Computed values

When ordered Na0.25Li0.75Cl in Pm-3m, no. 221 is calculated with DFT (PBEsol), the transverse sound velocity vt of the polycrystalline aggregate is 3.101 km s⁻¹ and the elastic Debye temperature θD is 391.2 K. We ran DFT (PBEsol) on ordered In0.5Ga0.5P in P3m1, no. 156 and found that its transverse sound velocity vt of the polycrystalline aggregate is 2.954 km s⁻¹ and its elastic Debye temperature θD is 345.8 K. When ordered Mg0.25Zn0.75O in Pm-3m, no. 221 is calculated with DFT (PBEsol), the transverse sound velocity vt of the polycrystalline aggregate is 3.674 km s⁻¹ and the elastic Debye temperature θD is 573.8 K. We ran DFT (PBEsol) on ordered YSb0.75P0.25 in Pm-3m, no. 221 and found that its transverse sound velocity vt of the polycrystalline aggregate is 2.691 km s⁻¹ and its elastic Debye temperature θD is 296.2 K. When InGa2P2As in P3m1 is calculated with DFT (PBEsol), the transverse sound velocity vt of the polycrystalline aggregate is 2.933 km s⁻¹ and the elastic Debye temperature θD is 342.8 K. When HfSn3O8 in Immm, no. 71 is calculated with PET-OMAD-S (machine-learned potential), the transverse sound velocity vt of the polycrystalline aggregate is 3.022 km s⁻¹ and the elastic Debye temperature θD is 438.2 K. When Ba3MgS4 in Pm-3m, no. 221 is calculated with DFT (PBEsol), the transverse sound velocity vt of the polycrystalline aggregate is 2.600 km s⁻¹ and the elastic Debye temperature θD is 280.0 K. We ran PET-OMAD-S (machine-learned potential) on K4H3Br in Pm-3m, no. 221 and found that its transverse sound velocity vt of the polycrystalline aggregate is 2.308 km s⁻¹ and its elastic Debye temperature θD is 250.9 K.